tetragonal IrDySi₃ (I4mm) (+2% axial strain along [100] at fixed cross-section) was studied in HSE06, where its magnetic moment per atom equals 1.0 Bohr magnetons per atom.